{"formula": "the gas-phase dissociative ionization e⁻ + TiF4(SMe2) → TiF3(SMe2)⁺ + F + 2 e⁻", "xc": "PBE0-D3(BJ)//ωB97X-D3(BJ)", "remark": "not checked against measurements", "thermochemical threshold energy at 0 K [eV]": 12.21}
{"formula": "gas-phase ion-pair formation e⁻ + AlCl(SMe) → Al(SMe)⁺ + Cl⁻ + e⁻", "xc": "CCSD(T)//ωB97X-D3(BJ)", "remark": "not checked against measurements", "thermochemical threshold energy at 0 K [eV]": 8.07}
{"formula": "gas-phase dissociative electron attachment e⁻ + MgCp(SMe) → MgCp⁻ + SMe", "xc": "PBE0-D3(BJ)//ωB97X-D3(BJ)", "remark": "not checked against measurements", "thermochemical threshold energy at 0 K [eV]": 2.24}
{"formula": "gas-phase dissociative ionization e⁻ + CF3CH=CF2 → CF2=CH + CF3⁺ + 2 e⁻", "case": "parent molecule: 1,1,3,3,3-pentafluoropropene", "xc": "CCSD(T)//ωB97X-D3(BJ)", "thermochemical threshold energy at 0 K [eV]": 13.81}
{"formula": "gas-phase ion-pair formation e⁻ + GaMe2(NEt2) → GaMe(NEt2)⁺ + CH3⁻ + e⁻", "xc": "B2GP-PLYP-D3(BJ)//ωB97X-D3(BJ)", "remark": "not checked against measurements", "thermochemical threshold energy at 0 K [eV]": 8.91}
{"formula": "gas-phase electron-impact dissociative ionization e + GeH₂(OH) → GeH(OH)⁺ + H + 2e", "xc": "B2GP-PLYP-D3(BJ)//ωB97X-D3(BJ)", "remark": "not checked against measurements", "thermochemical threshold energy at 0 K [eV]": 10.72}
{"formula": "gas-phase dissociative electron attachment e⁻ + InMe(OEt) → In(OEt)⁻ + CH3", "xc": "PBE0-D3(BJ)//ωB97X-D3(BJ)", "remark": "not checked against measurements", "thermochemical threshold energy at 0 K [eV]": 0.42}
{"formula": "gas-phase ion-pair formation e⁻ + Me2SO2 → CH3SO2⁻ + CH3⁺ + e⁻", "case": "parent molecule: dimethyl sulfone", "xc": "CCSD(T)//ωB97X-D3(BJ)", "remark": "not checked against measurements", "thermochemical threshold energy at 0 K [eV]": 10.35}